ωB97M-V//ωB97X-D3(BJ) gives the gas-phase ion-pair formation e⁻ + RuO2F2 → RuOF2⁺ + O⁻ + e⁻ (remark: not checked against measurements; unsure, as CCSD(T) disagrees; a ground state's spin is unsure) a thermochemical threshold at 0 K of 12.61 eV.
PBE0-D3(BJ) predicts that the gas-phase reaction SnMe3(NH2) → SnMe3 + NH2 has an interatomic distance from tin to the nitrogen atom of the leaving ligand in the reactant of 2.046 Å, an overall Wiberg-Mayer bond order between the leaving ligand and the rest of the complex of 0.83, a relaxed bond force constant k_relaxed for the bond that dissociates of 249 N/m, a Bader fragment charge of the leaving ligand before dissociation of -0.57 e and an electronic bond dissociation energy without fragment relaxation of 331 kJ/mol.